Simulation summary

1. amorphous multicomponent oxide with In, Ga and Zn cations in a mole ratio of 1:2:1, Ga atom (bonded to 4 O; 3.90 Å from the defect) at interstitial H (charge -1; as a hydroxyl; nearest metals Ga at 2.3 Å, Ga at 2.3 Å, Zn at 2.8 Å, Zn at 3.0 Å and In at 3.0 Å): LAK on r2SCAN geometries (remark: such values missed their lab check; a learned potential made the glass; metals trap two of the electrons, and in HSE06 such forms are almost never as stable as charge +1; includes a lasting rearrangement of the glass) ⁷¹Ga quadrupolar coupling constant C_Q -17.9 MHz
2. tetragonal MoSi2(110) ∥ α-quartz SiO2(0001) (O-terminated) coincidence interface with C on an Si site, most stable site, solute coverage 1 atom per 1.59 nm², 9:7 coincidence cell, 19° rotation, SiO2 strained 4.4% and 4%: r2SCAN (remark: an idealized interface, with no sites tried inside the SiO2; the partner has distorted) shortest C-Mo distance from the solute 1.91 angstrom, Q_Bader(C solute) -1.19 e, atomic volume of the C solute (Voronoi) 16.0 Å^3
3. an O vacancy near the interface of HfO2 on In-terminated InP(001), 0.3 Å into the amorphous HfO2 from interface 1, the upper cation-terminated (001) face of InP against HfO2, at a site bonded to 1 Hf + 2 In: HSE06 (remark: one site in one model; one charge is only metastable; includes a wider rearrangement of the stack; not converged with the cell's size; a lower structure may be missing; this method missed its lab check; includes rebonding) position of the vertical +1 → +2 level above the top of the valence band of InP 0.37 eV, reorganisation energy released in charge state +2 after vertical charge transition from +1 1.66 eV, total mass-weighted displacement, +2/+1 19.8 amu^½ Å
4. first-order saddle point on the gas-phase protolysis pathway from WCl3F2 + HF to WCl2F3 + HCl, on the S = 1/2 spin surface: ωB97X-D3(BJ) absolute value of the imaginary frequency 613 1/cm, overall charge on the first reactant's atoms by Hirshfeld (stockholder) partitioning 0.05 e, integrated spin density on the atoms of reactant 1 0.97
5. *CH3OH → *CH2OH + *H on CH2CHCH2*-precovered Rh(211), 2.8 CH2CHCH2* nm⁻², simulation cell of 1.07 nm² in the surface plane: rev-vdW-DF2 (remark: not checked against measurements) reaction energy at infinite separation of the adsorbed species -0.04 eV
6. orthorhombic Hf0.5Zr0.5O2(100) on amorphous SiO2, Zr atom (bonded to 6 O at 2.03 to 2.29 Å and 1 H at 2.15 Å; bonded to the added H; 1.1 Å into the orthorhombic Hf0.5Zr0.5O2 from the interface) at interstitial H (charge -1; 0.4 Å into the amorphous SiO2 from the interface) in a stack: PBEsol ΔSCF on HSE06 geometries (remark: atoms' shifts narrowly missed their lab check; one small model of the interface; the alloy is an ordered stand-in) defect-induced shift in the Zr 3d binding energy of the same atom -0.39 eV, Zr 3d ΔBE, final-state part (with defect minus without, same atom) -0.06 eV
7. amorphous InGaZnO4 with 2 F substituted for each O at 3.4 per nm², from the bare surface, recoil ejection of GaF from the surface, kick along the outward normal to the group GaF as a whole with ligands that it shared with its neighbours, which has 2 Ga-O, 2 Ga-F and 1 F-Zn bonds to the surface and whose Ga lies 1.52 Å below the highest atom, 1.16 nm² cell at 0 K: HSE06 on r2SCAN geometries (remark: not checked against measurements; a learned potential made the glass) energy to remove a neutral GaF fragment to infinity without any relaxation 9.89 eV
8. amorphous HfO2 with an OH surface density of 6.7 per nm², recoil ejection of O from the surface, one trajectory with 12.65 eV imparted along the outward normal to O lying 3.17 Å below the uppermost atom and held to the surface by 3 O-Hf bonds, 1.19 nm² surface cell at 0 K: r2SCAN molecular dynamics (remark: a learned potential made the glass) height gained by the oxygen atom after 43.98 fs 3.52 angstrom, height gained by the oxygen atom after 52.97 fs 4.02 angstrom, height gained by the oxygen atom after 61.97 fs 4.50 angstrom, height gained by the oxygen atom after 72.47 fs 5.04 angstrom, height gained by the oxygen atom after 82.97 fs 5.55 angstrom